Calculated properties

B2 ruthenium monosilicide | PBEsol + Boltzmann transport with electron-phonon scattering (remark: the same calculation in r2SCAN missed its lab check; may not be converged) | phonon-limited resistivity at 295 K 4.15 μΩ cm | electron mean free path at 295 K, as ρλ over the phonon-limited resistivity 40.3 nm
4-atom Ni cluster on the bare α-Al2O3(0001) surface, adsorption only, no surface reaction | r2SCAN+rVV10 (remark: this method missed its lab check; the flat form isn't level) | energy of the heaped or upright form less the flat-lying form 0.44 eV
breaking of the Ti-O bond in a cluster model of TiO2, Ti(OH)3-OTi(OH)3, on reaction with HF in the aqueous phase, 3 extra explicit H2O, [etchant] = 1 M, incoming ligand coordinates to the metal first | PBE0-D3(BJ)/SMD//B3LYP-D4 (remark: this method missed its lab check; the metal has fewer neighbors than in many solids, so may react far more easily than its film; the metal may hold too few waters; ωB97M-V's barriers on metals are below measured ones; forms with a further bridge, which can be much lower, were left out) | Gibbs energy barrier at 25 °C (largest rise from the reactants or any minimum reached first) 42.7 kJ/mol | log10 of the Eyring rate per bond in s⁻¹ (25 °C, 1 mol/L of etchant) 5.3
polar o-phase (Pca21) HfO2 (101) film with 8 layers of metal ions and vacuum on both sides, polar axis c, in-plane lattice relaxed, with areas as cut, with 1 × (OH⁻ added on the positive face and H⁺ added on the negative face) per 36 Å² cell | HSE06 on r2SCAN+rVV10 geometries (remark: not checked against measurements; rough, as the bare film leaves this phase) | energy change from the bare film (per pair of charges put on the faces, taking up H2O, negative if favorable) 0.405 eV
amorphous InGaZnO4, In atom (bonded to 5 O; 3.40 Å from the defect) at interstitial H (charge -1; as H on metal; nearest metals Zn at 1.8 Å, In at 2.0 Å, Ga at 2.8 Å, Ga at 3.1 Å and In at 3.2 Å) | LAK on r2SCAN geometries (remark: such values missed their lab check, which had only other elements; a learned potential made the glass; usually not the lowest form at this charge) | quadrupole coupling C_Q of ¹¹⁵In 195 MHz
bare TiN(100), reaction [CH3O]* + Mo(PhEt)2 → [CH3O]Mo(PhEt)* + PhEt (Mo(PhEt)2 = bis(ethylbenzene)molybdenum) at a full inhibitor layer of trimethoxy(propyl)silane (bound by Si(nPr)(OMe)3 → SiC5H13O2* + CH3O*; 1.7 per nm²), 1.78 nm² cell, gas at 10 Pa | transition-state theory on rev-vdW-DF2//r2SCAN+rVV10 (remark: not checked against measurements; no saddle was found; the products lie above the transition state; with estimated vibrations) | log10 of the reaction probability per collision (250 °C) -19.4
amorphous indium-zinc oxide (1:3 In:Zn), In atom (bonded to 6 O; 3.99 Å from the defect) at an O vacancy holding one H (charge +1; as H on metal; the missing O was bonded to 1 In and 3 Zn; nearest metals Zn at 2.0 Å, Zn at 2.0 Å, In at 2.4 Å, Zn at 2.4 Å and Zn at 3.2 Å) | r²SCAN (remark: such values missed their lab check, which had only other elements; a learned potential made the glass) | quadrupole coupling C_Q of ¹¹⁵In 114 MHz | field-gradient asymmetry η 0.34
a-InGaZnO (In:Ga:Zn = 2:2:1), O atom (bonded to 2 In and 1 Zn; 3.61 Å from the defect) at interstitial H (charge +1; as a hydroxyl; nearest metals Ga at 2.4 Å, In at 2.5 Å, Ga at 2.5 Å, Zn at 2.6 Å and Ga at 2.9 Å) | LAK on r2SCAN geometries (remark: such values missed their lab check; a learned potential made the glass) | quadrupole coupling C_Q of ¹⁷O 5.77 MHz
graphite(0001), one impact of a neutral 14 eV Ar atom, incident at 45° from the normal, on a line that passes 2.00 Å from C at the top and 1.01 Å from C at the top, slab at 0 K, depths below the host's highest atom, negative above it | r2SCAN molecular dynamics (remark: one trajectory, not a mean) | kinetic energy of the projectile (at 1.3 fs) 14.03 eV | kinetic energy of the projectile (at 9.2 fs) 13.95 eV | kinetic energy of the projectile (at 17.2 fs) 13.51 eV | kinetic energy of the projectile (at 25.3 fs) 12.02 eV | kinetic energy of the projectile (at 34.4 fs) 8.39 eV | kinetic energy of the projectile (at 38.6 fs) 6.80 eV
Si vacancy near the SiO2/4H-SiC interface, with SiO2 on both polar faces, interface 2: SiO2 on C-face 4H-SiC(000-1), depth in SiC: 1.3 Å, nearest neighbors of site: 4 C | HSE06 (remark: one site in one model; a metastable level; the defect moves or rebonds away from this site; this method missed its lab check) | vertical level above valence band of 4H-SiC (charge +1 to 0) 2.93 eV | relaxation energy after the vertical transition (charge +1 to 0) 0.31 eV | vertical level above valence band of 4H-SiC (charge 0 to +1) 2.01 eV | relaxation energy after the vertical transition (charge 0 to +1) 0.61 eV | mass-weighted displacement ΔQ between the charge states (+1/0) 1.1 amu^½ Å
gaseous BMe2(OH2), name: aquadimethylboron | B2GP-PLYP-D3(BJ)//ωB97X-D3(BJ) (remark: not checked against measurements) | vertical ionization energy 5.95 eV | adiabatic ionization energy 4.55 eV | adiabatic electron affinity (the anion is in loosely held pieces) 0.45 eV | anion vertical detachment energy (the anion is in loosely held pieces) 0.87 eV
gas-phase ion-pair formation e⁻ + MoO(acac) → MoO⁺ + acac⁻ + e⁻, acac: acetylacetonato | B2GP-PLYP-D3(BJ)//ωB97X-D3(BJ) (remark: not checked against measurements; a ground state's spin is unsure) | thermochemical threshold energy at 0 K 9.92 eV
O-deficient site (V_O) with added N close to the a-HfO2/a-In3GaZn2O8 interface, 2.9 Å from interface 1 on the amorphous In3GaZn2O8 side | TASK (remark: one site in one model; the glass itself may hold the carrier; includes a wider rearrangement of the stack; the same calculation in HSE06 missed its lab check) | transition level above valence band of amorphous In3GaZn2O8 (+3/+2) 0.77 eV
free pair of neutral helium and zirconium atoms, lowest-lying state found, unrestricted orbitals | scalar-relativistic r2SCAN | net number of unpaired spins (2.2 Å apart) 4 | net number of unpaired spins (2.4 Å apart) 4
the (214) twin boundary in C11b MoSi2 | r²SCAN (remark: not checked against measurements) | work of separation 3.09 J/m²
(2×1)-reconstructed Si(100) surface with each dimer atom capped by a single H, gain peak (mostly the bend of CH bonded to two C and Hf; the lower in wavenumber of 2 such) in the infrared difference spectrum (after less before, reacting groups only, field normal to the surface, 20 cm-1 line width) of the step Si-H* + HfCp(NMe2)3 → Si-Hf(C5H5)(NMe2)2* + HNMe2, supercell cross-section 1.2 nm² | r2SCAN+rVV10 (remark: the product may have lower forms) | harmonic wavenumber 1030 cm-1